Compound & Space group & experiment & Method & Transverse acoustic velocity v_T in polycrystalline form [km s⁻¹] & θ_D from the mean sound velocity [K] \\
\hline
zinc-blende CdSe & F-43m & CdSe (P63mc): transverse speed of sound 1.54 km/s (300 K), Debye temperature 180 K & PBEsol & 1.649 & 181.7 \\
cubic ClF₃K₄ & #221 & - & PET-OMAD-S (machine-learned potential) & 2.491 & 291.1 \\